[SevenNet-0+D3(BJ) (machine-learned potential)] Ti4Ca2SrBaO12 in I4/mmm, No. 139 (remark: doubtful: the cell and its end members may not have kept one structure): energy of mixing from BaCaTi2O6 and SrCaTi2O6 in the P4/mmm structure = 2.389 meV/atom